At the rev-vdW-DF2 level, a neutral Se vacancy (site 4 of 4) in NbW3Se8 in Pmm2 (24-atom cell, from the pure elements) shows a formation energy of 2.82 eV.

At the MACE-MPA-0 (machine-learned potential) level, a neutral vacant Nb site in hexagonal tantalum niobium nitride (TaNbN₂) in P6̄m2, #187 (36-atom supercell, referenced to the pure elements) shows a formation energy of 2.18 eV.

According to MACE-MPA-0+D3(BJ) (machine-learned potential), a neutral O vacancy (4-fold site) in CdSnO3 in R32 (30-atom cell, from the pure elements) has a formation energy of 3.66 eV.

According to r²SCAN+rVV10, a neutral vacant Si site in monoclinic Ge₃SiO₈ in C2/m, #12 (48-atom supercell, referenced to the pure elements) (remark: doubtful: it includes the strain energy of another functional's geometry) has a formation energy of 15.74 eV.

At the SevenNet-l3i5 (machine-learned potential) level, neutral antisite Sn on the S sublattice (next to 3 Ta) in trigonal tantalum tin sulfide (TaSnS₄) in P3̄m1, #164 (24-atom supercell, referenced to the pure elements) (remark: doubtful: it includes the strain energy of another functional's geometry) shows a formation energy of 2.64 eV.

At the PBE+D3(BJ) level, a neutral vacant Te site (site 2 of 8) in triclinic Sb₆SeTe₈ in P1, #1 (30-atom supercell, referenced to the pure elements) (remark: doubtful: it includes the strain energy of another functional's geometry) shows a formation energy of 1.97 eV.

According to PBE, the neutral H interstitial in cubic intermetallic PtHg₄ in Im3̄m, #229 (25-site supercell, μ_Hg at the Hg-rich limit) has a formation energy of 0.76 eV.

According to PBEsol, a neutral W-on-Mo antisite in WMo2TaN4 in P-6m2 (32-atom cell, from the pure elements) has a formation energy of 0.48 eV.